HSE predicts that CdSiAsP (I2₁2₁2₁) (1 + 1 superlattice) has a theoretical density of 4.542 g/cc, a mean NN distance of 2.367 Å, a lattice constant a of 5.761 Å, a unit-cell edge length b of 5.840 Å, a c-axis length of 10.71 Å and an avg. distance from P to its 4 NNs of 2.427 Å.
r²SCAN gives Ca4AgAuO6 (C2/m) (1 + 1 superlattice) a theoretical density of 5.656 g/cc, a mean NN distance of 2.204 Å, a lattice constant a of 10.37 Å, a unit-cell edge length b of 4.652 Å, a c-axis length of 6.945 Å and a lattice parameter β (conventional cell) of 100.5 deg.
r²SCAN gives MoPdPt (Cmme) (2 + 2 superlattice) a theoretical density of 14.59 g/cc, a mean NN distance of 2.730 Å, a lattice constant a of 3.897 Å, a unit-cell edge length b of 11.92 Å, a c-axis length of 7.786 Å and an avg. distance from Pd to its 12 NNs of 2.786 Å.
r²SCAN predicts that AgCu2Br4 (P-42m) has a theoretical density of 4.874 g/cc, a mean NN distance of 2.453 Å, a lattice constant a of 5.564 Å, a c-axis length of 6.103 Å and an avg. distance from Br to its 3 NNs of 2.498 Å.
r²SCAN predicts that ordered ZnSe₀.₅S₀.₅ (P4/mmm) (1 + 1 superlattice) has a theoretical density of 5.728 g/cc, a mean NN distance of 2.596 Å, a lattice constant a of 3.675 Å, a c-axis length of 5.191 Å, an avg. distance from Se to its 6 NNs of 2.597 Å and an avg. distance from S to its 6 NNs of 2.597 Å.
r²SCAN predicts that ordered LaZn₀.₅Cd₀.₅Si (Pc) (2 + 2 superlattice) has a theoretical density of 5.939 g/cc, a mean NN distance of 2.727 Å, a lattice constant a of 6.167 Å, a unit-cell edge length b of 6.164 Å, a c-axis length of 8.125 Å and a lattice parameter β (conventional cell) of 112.1 deg.
r²SCAN predicts that Al₂InNAsP (Pc) (2 + 2 superlattice) has a theoretical density of 4.128 g/cc, a mean NN distance of 2.178 Å, a lattice constant a of 9.252 Å, a unit-cell edge length b of 7.624 Å, a c-axis length of 6.586 Å and a lattice parameter β (conventional cell) of 90.04 deg.
GGA-PBEsol gives Co2PtPdCu2 (P-4m2) a theoretical density of 10.60 g/cc, a mean NN distance of 2.404 Å, a lattice constant a of 3.935 Å, a c-axis length of 5.530 Å and an avg. distance from Cu to its 8 NNs of 2.405 Å.
HSE predicts that ordered In₀.₅Ga₀.₅P₀.₅As₀.₂₅Sb₀.₂₅ (C2) (1 + 1 superlattice) has a theoretical density of 5.127 g/cc, a mean NN distance of 2.475 Å, a lattice constant a of 8.282 Å, a unit-cell edge length b of 11.80 Å, a c-axis length of 5.867 Å and a lattice parameter β (conventional cell) of 134.8 deg.
GGA-PBEsol gives ordered TiZn₀.₅Cd₀.₅Mg₂ (P4/mmm) (1 + 1 superlattice) (remark: not the ground state; doubtful) a theoretical density of 4.163 g/cc, a mean NN distance of 2.925 Å, a lattice constant a of 4.137 Å, a c-axis length of 8.641 Å, an avg. distance from Zn to its 12 NNs of 2.942 Å and an avg. distance from Cd to its 12 NNs of 2.996 Å.
r²SCAN predicts that ordered Ba₀.₅Sr₀.₅Mg₃Ag₂ (Pmma) (2 + 2 superlattice) has a theoretical density of 4.487 g/cc, a mean NN distance of 2.989 Å, a lattice constant a of 10.55 Å, a unit-cell edge length b of 4.601 Å, a c-axis length of 12.23 Å and an avg. distance from Sr to its 18 NNs of 3.689 Å.
r2SCAN+D3(BJ) gives Bi₄TeSeS (R-3m) (2 + 2 superlattice) a theoretical density of 8.159 g/cc, a mean NN distance of 2.975 Å, a lattice constant a of 4.288 Å, a c-axis length of 82.38 Å, an avg. distance from Te to its 3 NNs of 3.039 Å and an avg. distance from Se to its 3 NNs of 2.886 Å.